Computed values

compound & symmetry & method & remark & excess enthalpy over a mechanical mixture of P6/mmm YNi5 and P6/mmm YCo5 [meV atom⁻¹] \\
\hline
YCo3Ni2 & No. 65 & MACE-MPA-0 (machine-learned potential) & doubtful: the cell and its end members may not have kept one structure & 36.17 \\